DFT results

A Te_O center in alpha-Al2O3 (R-3c) (net spin moment: 0 μB for charge 0, 1 μB for charge -1) was studied in DD-r2SCAN (remark: one charge is never the lowest (negative U); one vibration describes it poorly; from an extrapolated curve; such values missed their lab check), where its Huang–Rhys factor in charge state -1, starting from the geometry of charge state 0 equals 100.